Simulation summary

r2SCAN+rVV10 run on amorphous SiO2 with a surface OH density of 4.1 nm⁻², reaction O-H* + O-Mg(EtCp)* → (O)2Mg* + EtCpH (later ligand exchange; following O-H* + Mg(EtCp)2 → O-Mg(EtCp)* + EtCpH; the grafted Mg is bonded to one O and one OH of the surface), simulation box cross-sectional area: 1.45 nm2 (remark: this method missed its lab check on barriers; one patch of a glass that a learned potential made) finished: energy barrier from the path's initial state = 0.59 eV, ΔE‡_rev (adsorbed products → TS) = 0.47 eV, overall barrier height including desorption, max(Ej − Ei) over all states i and later states j = 2.18 eV
r2SCAN+rVV10 run on clean Ge(001)-2×1, reaction SiH3CH3(g) → SiH3* + CH3* (dissociative adsorption; the two halves go to neighbouring atoms of two dimers in one row) at whichever two nearby dimer atoms give the lowest path (bare Ge and bare Ge), 2.56 nm² cell (remark: this method missed its lab check on barriers; a lower path may exist) finished: energy barrier measured from the adsorbed state = 1.41 eV, transition state energy with respect to the isolated reactants = 0.88 eV, barrier for the reverse reaction = 2.09 eV, Ea,overall (largest energy increase from any state to a later one) = 1.41 eV